Simulation summary

cubic Sr₂IrNbO₆ in Fm3̄m
functional: DFT-r2SCAN
⟨V_Bader⟩(Sr): 16.1 Å³
⟨V_Bader⟩(Ir): 12.4 Å³
⟨V_Bader⟩(Nb): 8.7 Å³
⟨V_Bader⟩(O): 12.3 Å³

triclinic Y₁₀B₂Br₁₅ in P1̄
functional: r²SCAN+rVV10
⟨V_Bader⟩(Y): 16.2 Å³
⟨V_Bader⟩(B): 25.7 Å³
⟨V_Bader⟩(Br): 35.8 Å³

C8H16CaO9P2 in C2/c
functional: r²SCAN+rVV10
⟨V_Bader⟩(Ca): 11.9 Å³
⟨V_Bader⟩(H): 4.3 Å³
⟨V_Bader⟩(C): 11.1 Å³
⟨V_Bader⟩(P): 3.5 Å³
⟨V_Bader⟩(O): 17.5 Å³

monoclinic Hg₁₁Ga₄As₄Br₁₆ in C2/m
functional: r²SCAN+rVV10
⟨V_Bader⟩(Hg): 30.7 Å³
⟨V_Bader⟩(Ga): 12.5 Å³
⟨V_Bader⟩(As): 24.2 Å³
⟨V_Bader⟩(Br): 38.1 Å³

rhombohedral CaHgCl₂ in R3̄m
functional: r²SCAN+rVV10
⟨V_Bader⟩(Ca): 13.0 Å³
⟨V_Bader⟩(Hg): 44.4 Å³
⟨V_Bader⟩(Cl): 33.0 Å³

orthorhombic Ca₃InGa in Cmcm
functional: DFT-r2SCAN
⟨V_Bader⟩(Ca): 18.0 Å³
⟨V_Bader⟩(In): 49.5 Å³
⟨V_Bader⟩(Ga): 45.0 Å³

Y2OS2 in P21/c
functional: DFT-r2SCAN
⟨V_Bader⟩(Y): 13.8 Å³
⟨V_Bader⟩(O): 13.4 Å³
⟨V_Bader⟩(S): 27.8 Å³

monoclinic SrSb₂O₄ in C2/m
functional: r²SCAN+rVV10
⟨V_Bader⟩(Sr): 16.8 Å³
⟨V_Bader⟩(Sb): 23.6 Å³
⟨V_Bader⟩(O): 15.5 Å³

hexagonal CaAg₃Al in P6₃/mmc
functional: DFT-r2SCAN
⟨V_Bader⟩(Ca): 14.7 Å³
⟨V_Bader⟩(Ag): 26.6 Å³
⟨V_Bader⟩(Al): 10.4 Å³

monoclinic CuCrW₂O₈ in C2/c
functional: r²SCAN+U
⟨V_Bader⟩(Cu): 10.0 Å³
⟨V_Bader⟩(Cr): 7.7 Å³
⟨V_Bader⟩(W): 8.9 Å³
⟨V_Bader⟩(O): 11.7 Å³

TiPt6Zn in P4/mmm
functional: DFT-r2SCAN
⟨V_Bader⟩(Ti): 8.6 Å³
⟨V_Bader⟩(Pt): 16.7 Å³
⟨V_Bader⟩(Zn): 10.0 Å³

orthorhombic K₂ZnGe₂O₆ in C222₁
functional: DFT-r2SCAN
⟨V_Bader⟩(K): 20.2 Å³
⟨V_Bader⟩(Zn): 11.2 Å³
⟨V_Bader⟩(Ge): 7.9 Å³
⟨V_Bader⟩(O): 17.0 Å³

orthorhombic Sr(OH)F in Pmn2₁
functional: DFT-r2SCAN
⟨V_Bader⟩(Sr): 17.7 Å³
⟨V_Bader⟩(O): 20.5 Å³
⟨V_Bader⟩(H): 2.3 Å³
⟨V_Bader⟩(F): 17.7 Å³

Cu2InGa3 in P-4m2
functional: DFT-r2SCAN
⟨V_Bader⟩(Cu): 15.3 Å³
⟨V_Bader⟩(In): 20.1 Å³
⟨V_Bader⟩(Ga): 17.4 Å³

orthorhombic FrNaHgSe₂ in Cmme
functional: r²SCAN+rVV10
⟨V_Bader⟩(Fr): 43.8 Å³
⟨V_Bader⟩(Na): 10.1 Å³
⟨V_Bader⟩(Hg): 29.7 Å³
⟨V_Bader⟩(Se): 41.4 Å³

Y5Ag2Ga2 in Cmce
functional: DFT-r2SCAN
⟨V_Bader⟩(Y): 18.2 Å³
⟨V_Bader⟩(Ag): 36.8 Å³
⟨V_Bader⟩(Ga): 32.1 Å³

orthorhombic La₃NiPt₂ in Pnma
functional: DFT-r2SCAN
⟨V_Bader⟩(La): 23.7 Å³
⟨V_Bader⟩(Ni): 17.5 Å³
⟨V_Bader⟩(Pt): 30.6 Å³

tetragonal Zr₄RhCu in I422
functional: DFT-r2SCAN
⟨V_Bader⟩(Zr): 18.7 Å³
⟨V_Bader⟩(Rh): 22.9 Å³
⟨V_Bader⟩(Cu): 18.1 Å³

orthorhombic Ba₂PtSn₃ in Pmm2
functional: DFT-r2SCAN
⟨V_Bader⟩(Ba): 29.7 Å³
⟨V_Bader⟩(Pt): 33.9 Å³
⟨V_Bader⟩(Sn): 35.2 Å³

KGaSi₃O₈ feldspar in P1̄
functional: DFT-r2SCAN
⟨V_Bader⟩(K): 20.5 Å³
⟨V_Bader⟩(Ga): 8.8 Å³
⟨V_Bader⟩(Si): 2.8 Å³
⟨V_Bader⟩(O): 18.4 Å³

In5Br3Cl2 in C2/m
functional: r²SCAN+rVV10
⟨V_Bader⟩(In): 27.1 Å³
⟨V_Bader⟩(Br): 32.4 Å³
⟨V_Bader⟩(Cl): 28.6 Å³

orthorhombic Sc₃GeTe₂ in Fddd
functional: DFT-r2SCAN
⟨V_Bader⟩(Sc): 12.2 Å³
⟨V_Bader⟩(Ge): 32.8 Å³
⟨V_Bader⟩(Te): 37.6 Å³

rhombohedral Co₄AlGe₃ in R3
functional: DFT-r2SCAN
⟨V_Bader⟩(Co): 12.6 Å³
⟨V_Bader⟩(Al): 5.5 Å³
⟨V_Bader⟩(Ge): 13.8 Å³

orthorhombic Na₅VO₅ in Pbcm
functional: DFT-r2SCAN
⟨V_Bader⟩(Na): 9.0 Å³
⟨V_Bader⟩(V): 7.7 Å³
⟨V_Bader⟩(O): 19.5 Å³

tetragonal Ca₂LaMgN in P4/mmm
functional: r²SCAN+rVV10
⟨V_Bader⟩(Ca): 16.5 Å³
⟨V_Bader⟩(La): 29.6 Å³
⟨V_Bader⟩(Mg): 47.5 Å³
⟨V_Bader⟩(N): 19.9 Å³

cryolite (Na₃AlF₆)
functional: DFT-r2SCAN
⟨V_Bader⟩(Na): 8.0 Å³
⟨V_Bader⟩(Al): 3.0 Å³
⟨V_Bader⟩(F): 14.7 Å³

HfFe5P3 in P21/m
functional: DFT-r2SCAN
⟨V_Bader⟩(Hf): 12.5 Å³
⟨V_Bader⟩(Fe): 10.2 Å³
⟨V_Bader⟩(P): 14.6 Å³

Mg8Ga2Si in C2/m
functional: DFT-r2SCAN
⟨V_Bader⟩(Mg): 9.0 Å³
⟨V_Bader⟩(Ga): 50.8 Å³
⟨V_Bader⟩(Si): 49.3 Å³

orthorhombic Rb₃NbPo₂Se₂ in Fmm2
functional: r²SCAN+rVV10
⟨V_Bader⟩(Rb): 30.9 Å³
⟨V_Bader⟩(Nb): 17.9 Å³
⟨V_Bader⟩(Po): 59.2 Å³
⟨V_Bader⟩(Se): 46.2 Å³

trigonal CaRhIrP₂ in P3₂21
functional: DFT-r2SCAN
⟨V_Bader⟩(Ca): 13.6 Å³
⟨V_Bader⟩(Rh): 18.1 Å³
⟨V_Bader⟩(Ir): 22.9 Å³
⟨V_Bader⟩(P): 17.0 Å³

tetragonal ZrMnGe₂ in P4/nmm
functional: DFT-r2SCAN
⟨V_Bader⟩(Zr): 14.5 Å³
⟨V_Bader⟩(Mn): 13.1 Å³
⟨V_Bader⟩(Ge): 20.6 Å³

tetragonal Mg₅PdAu₂In₂ in P4/mbm
functional: DFT-r2SCAN
⟨V_Bader⟩(Mg): 6.8 Å³
⟨V_Bader⟩(Pd): 38.0 Å³
⟨V_Bader⟩(Au): 34.0 Å³
⟨V_Bader⟩(In): 30.9 Å³